When Nb2 Ru3 Ta1 (Pmma) is calculated with r²SCAN, the states at the Fermi level per eV per atom of its element (Ta 5d) is 0.14, the states at the Fermi level per eV per atom of its element (Nb 4d) is 0.45 and the states at the Fermi level per eV per atom of its element (Ru 4d) is 0.22. When Br1 Cl2 Eu1 (Pm) is calculated with r2SCAN+rVV10, the states at the Fermi level per eV per atom of its element (Eu 5d) is 0.039, the states at the Fermi level per eV per atom of its element (Eu 4f) is 1.20, the states at the Fermi level per eV per atom of its element (Br 4p) is 0.56 and the states at the Fermi level per eV per atom of its element (Cl 3p) is 0.26. When S3 Ta1 (C2/m) is calculated with r2SCAN+rVV10, the states at the Fermi level per eV per atom of its element (Ta 5d) is 0.25 and the states at the Fermi level per eV per atom of its element (S 3p) is 0.041. We ran r²SCAN on SrRhZn2Ga (P4/mmm) and found that its states at the Fermi level per eV per atom of its element (Sr 4d) is 0.63, its states at the Fermi level per eV per atom of its element (Rh 4d) is 0.44, its states at the Fermi level per eV per atom of its element (Zn 3d) is 0.004, its states at the Fermi level per eV per atom of its element (Ga 4s) is 0.013 and its states at the Fermi level per eV per atom of its element (Ga 4p) is 0.36. When Ga2 La3 Zn9 (Immm) is calculated with r²SCAN, the states at the Fermi level per eV per atom of its element (La 5d) is 1.15, the states at the Fermi level per eV per atom of its element (La 4f) is 0.11, the states at the Fermi level per eV per atom of its element (Zn 3d) is 0.012, the states at the Fermi level per eV per atom of its element (Ga 4s) is 0.046 and the states at the Fermi level per eV per atom of its element (Ga 4p) is 0.53. When La2 Sb4 Sc1 Y1 (P2/m) is calculated with r2SCAN+rVV10, the states at the Fermi level per eV per atom of its element (La 5d) is 0.13, the states at the Fermi level per eV per atom of its element (La 4f) is 0.030, the states at the Fermi level per eV per atom of its element (Y 4d) is 0.10, the states at the Fermi level per eV per atom of its element (Sc 3d) is 0.11, the states at the Fermi level per eV per atom of its element (Sb 5s) is 0.00 and the states at the Fermi level per eV per atom of its element (Sb 5p) is 0.085. When Ni1 Zn2 Zr6 (P-62m) is calculated with r²SCAN, the states at the Fermi level per eV per atom of its element (Zr 4d) is 1.05, the states at the Fermi level per eV per atom of its element (Ni 3d) is 0.27 and the states at the Fermi level per eV per atom of its element (Zn 3d) is 0.023. When Pa2 Se7 U2 (Imm2) is calculated with r²SCAN, the states at the Fermi level per eV per atom of its element (Pa 6d) is 0.058, the states at the Fermi level per eV per atom of its element (Pa 5f) is 0.39, the states at the Fermi level per eV per atom of its element (U 6d) is 0.15, the states at the Fermi level per eV per atom of its element (U 5f) is 0.58 and the states at the Fermi level per eV per atom of its element (Se 4p) is 0.020. When Ca1 In1 Pt1 Sn1 (Cmc2<sub>1</sub>) is calculated with r²SCAN, the states at the Fermi level per eV per atom of its element (Ca 3d) is 0.26, the states at the Fermi level per eV per atom of its element (Pt 5d) is 0.14, the states at the Fermi level per eV per atom of its element (In 5s) is 0.056, the states at the Fermi level per eV per atom of its element (In 5p) is 0.27, the states at the Fermi level per eV per atom of its element (Sn 5s) is 0.039 and the states at the Fermi level per eV per atom of its element (Sn 5p) is 0.25. When F8 Pu2 Tl1 (C2/m) is calculated with r2SCAN+U, the states at the Fermi level per eV per atom of its element (Tl 6s) is 0.002, the states at the Fermi level per eV per atom of its element (Tl 6p) is 0.004, the states at the Fermi level per eV per atom of its element (Pu 6d) is 0.025, the states at the Fermi level per eV per atom of its element (Pu 5f) is 3.82 and the states at the Fermi level per eV per atom of its element (F 2p) is 0.046. We ran r²SCAN on Ba1 Co4 La1 P4 (P4/mmm) and found that its states at the Fermi level per eV per atom of its element (Ba 5d) is 0.29, its states at the Fermi level per eV per atom of its element (La 5d) is 0.47, its states at the Fermi level per eV per atom of its element (La 4f) is 0.094, its states at the Fermi level per eV per atom of its element (Co 3d) is 0.57 and its states at the Fermi level per eV per atom of its element (P 3p) is 0.27. We ran r²SCAN on Ge1 Pt2 Si1 Sr1 (P4/nmm) and found that its states at the Fermi level per eV per atom of its element (Sr 4d) is 0.37, its states at the Fermi level per eV per atom of its element (Pt 5d) is 0.33, its states at the Fermi level per eV per atom of its element (Ge 4s) is 0.032, its states at the Fermi level per eV per atom of its element (Ge 4p) is 0.45 and its states at the Fermi level per eV per atom of its element (Si 3p) is 0.34. We ran r2SCAN+rVV10 on In1 O1 Sr3 (C2/m) and found that its states at the Fermi level per eV per atom of its element (Sr 4d) is 0.38, its states at the Fermi level per eV per atom of its element (In 5s) is 0.030, its states at the Fermi level per eV per atom of its element (In 5p) is 0.62 and its states at the Fermi level per eV per atom of its element (O 2p) is 0.034. When In1 Mg2 Pt1 (P4/mmm) is calculated with r²SCAN, the states at the Fermi level per eV per atom of its element (Pt 5d) is 0.14, the states at the Fermi level per eV per atom of its element (In 5s) is 0.080 and the states at the Fermi level per eV per atom of its element (In 5p) is 0.43. We ran r²SCAN on Ca1 Cu4 Sb2 (R-3m) and found that its states at the Fermi level per eV per atom of its element (Ca 3d) is 0.37, its states at the Fermi level per eV per atom of its element (Cu 3d) is 0.074, its states at the Fermi level per eV per atom of its element (Sb 5s) is 0.012 and its states at the Fermi level per eV per atom of its element (Sb 5p) is 0.30. We ran r²SCAN on Ge2 La1 Ta4 (Cmmm) and found that its states at the Fermi level per eV per atom of its element (La 5d) is 0.37, its states at the Fermi level per eV per atom of its element (La 4f) is 0.080, its states at the Fermi level per eV per atom of its element (Ta 5d) is 0.76, its states at the Fermi level per eV per atom of its element (Ge 4s) is 0.009 and its states at the Fermi level per eV per atom of its element (Ge 4p) is 0.13. We ran r²SCAN on Ce2 In1 (P6<sub>3</sub>/mmc) and found that its states at the Fermi level per eV per atom of its element (Ce 5d) is 0.35, its states at the Fermi level per eV per atom of its element (Ce 4f) is 0.60, its states at the Fermi level per eV per atom of its element (In 5s) is 0.010 and its states at the Fermi level per eV per atom of its element (In 5p) is 0.23. We ran r²SCAN on La2 Mg1 Pd2 (P4/mbm) and found that its states at the Fermi level per eV per atom of its element (La 5d) is 1.03, its states at the Fermi level per eV per atom of its element (La 4f) is 0.099 and its states at the Fermi level per eV per atom of its element (Pd 4d) is 0.095. We ran r²SCAN on Gd5YN6 (C2/m) and found that its states at the Fermi level per eV per atom of its element (Gd 5d) is 0.014, its states at the Fermi level per eV per atom of its element (Gd 4f) is 0.003, its states at the Fermi level per eV per atom of its element (Y 4d) is 0.011 and its states at the Fermi level per eV per atom of its element (N 2p) is 0.028. We ran r²SCAN on P2 Sn1 (Pa-3) and found that its states at the Fermi level per eV per atom of its element (Sn 5s) is 0.11, its states at the Fermi level per eV per atom of its element (Sn 5p) is 0.029 and its states at the Fermi level per eV per atom of its element (P 3p) is 0.19. We ran r²SCAN on Pd5 Pt5 Sr2 (Pmmm) and found that its states at the Fermi level per eV per atom of its element (Sr 4d) is 0.12, its states at the Fermi level per eV per atom of its element (Pd 4d) is 0.61 and its states at the Fermi level per eV per atom of its element (Pt 5d) is 0.73. We ran r2SCAN+rVV10 on Y8PTe4Se3 (R-3m) and found that its states at the Fermi level per eV per atom of its element (Y 4d) is 0.63, its states at the Fermi level per eV per atom of its element (P 3p) is 0.040, its states at the Fermi level per eV per atom of its element (Te 5s) is 0.004, its states at the Fermi level per eV per atom of its element (Te 5p) is 0.080 and its states at the Fermi level per eV per atom of its element (Se 4p) is 0.043. When Mg3HfCu8 (P3m1) is calculated with r²SCAN, the states at the Fermi level per eV per atom of its element (Hf 5d) is 1.31 and the states at the Fermi level per eV per atom of its element (Cu 3d) is 0.12. We ran r²SCAN on ZrTi2NiPd3As4 (Pm) and found that its states at the Fermi level per eV per atom of its element (Zr 4d) is 0.27, its states at the Fermi level per eV per atom of its element (Ti 3d) is 0.44, its states at the Fermi level per eV per atom of its element (Ni 3d) is 0.15, its states at the Fermi level per eV per atom of its element (Pd 4d) is 0.077, its states at the Fermi level per eV per atom of its element (As 4s) is 0.004 and its states at the Fermi level per eV per atom of its element (As 4p) is 0.061. We ran r2SCAN+U on Ce2 F12 Rb5 (C2/m) and found that its states at the Fermi level per eV per atom of its element (Ce 5d) is 0.001, its states at the Fermi level per eV per atom of its element (Ce 4f) is 5.28 and its states at the Fermi level per eV per atom of its element (F 2p) is 0.015. When Co2 Y6 Zn1 (Immm) is calculated with r²SCAN, the states at the Fermi level per eV per atom of its element (Y 4d) is 0.75, the states at the Fermi level per eV per atom of its element (Co 3d) is 0.54 and the states at the Fermi level per eV per atom of its element (Zn 3d) is 0.011. When C12 Rh5 Y8 (C2/m) is calculated with r²SCAN, the states at the Fermi level per eV per atom of its element (Y 4d) is 0.24, the states at the Fermi level per eV per atom of its element (Rh 4d) is 0.23 and the states at the Fermi level per eV per atom of its element (C 2p) is 0.11. We ran r²SCAN on Au2 Pt1 Zn8 (C2/m) and found that its states at the Fermi level per eV per atom of its element (Pt 5d) is 0.17, its states at the Fermi level per eV per atom of its element (Au 5d) is 0.064 and its states at the Fermi level per eV per atom of its element (Zn 3d) is 0.006. We ran r²SCAN on Ag2 Ga10 Sn1 (Fmmm) and found that its states at the Fermi level per eV per atom of its element (Ag 4d) is 0.055, its states at the Fermi level per eV per atom of its element (Ga 4s) is 0.094, its states at the Fermi level per eV per atom of its element (Ga 4p) is 0.25, its states at the Fermi level per eV per atom of its element (Sn 5s) is 0.081 and its states at the Fermi level per eV per atom of its element (Sn 5p) is 0.54. We ran r2SCAN+rVV10 on Se3 Y4 (R-3m) and found that its states at the Fermi level per eV per atom of its element (Y 4d) is 0.61 and its states at the Fermi level per eV per atom of its element (Se 4p) is 0.063. We ran r²SCAN on Ca6AgIn3 (P21/m) and found that its states at the Fermi level per eV per atom of its element (Ca 3d) is 0.32, its states at the Fermi level per eV per atom of its element (Ag 4d) is 0.030, its states at the Fermi level per eV per atom of its element (In 5s) is 0.021 and its states at the Fermi level per eV per atom of its element (In 5p) is 0.22. We ran r²SCAN on Al1 Cu6 Mn1 (P-6m2) and found that its states at the Fermi level per eV per atom of its element (Mn 3d) is 0.36, its states at the Fermi level per eV per atom of its element (Cu 3d) is 0.075 and its states at the Fermi level per eV per atom of its element (Al 3p) is 0.31.